DFT results

TaPt2 contact to ZnO(0001)
functional: r²SCAN
specific interfacial energy: 0.13 J/m^2